Calculations on AgNi$_{2}$AlO$_{4}$ [I$\bar{4}$2m, no. 121] (biaxial ε$_{∥}$ = -1.2%, (110) plane) with PBEsol+U yield a magnetization M of 0.50 μB per atom.
Calculations on GdCuO$_{2}$ [P6$_{3}$/mmc, no. 194] (biaxial ε$_{∥}$ = -3%, (0001) plane) with PBEsol yield a magnetization M of 1.75 μB per atom.
Calculations on karelianite (vanadium sesquioxide) (ε_[0001] = +0.8%, uniaxial) with r2SCAN yield a magnetization M of 0.80 μB per atom.
With r2SCAN, we obtain for B2 TiCo ((110) biaxial strain, ε$_{∥}$ = +3%, ε$_{⊥}$ = 0) a magnetization M of 0.44 μB per atom.
Calculations on TiTa$_{2}$Mn$_{3}$ [P4/mmm, no. 123] with PBEsol yield a magnetization M of 0.05 μB per atom.
With MN15-L, we obtain for 1T-vanadium diselenide [P$\bar{3}$m1, no. 164] (biaxial ε$_{∥}$ = +0.8%, (0001) plane) a magnetization M of 0.35 μB per atom.
With MVS, we obtain for Fr$_{2}$Mn$_{2}$BrCl$_{5}$ [Amm2, no. 38] (ε_[100] = +2.4%, uniaxial) (remark: not the ground state) a magnetization M of 1.00 μB per atom.
With HSE06, we obtain for FrRuCl2F4 [P-1] (remark: not the ground state) a magnetization M of 0.38 μB per atom.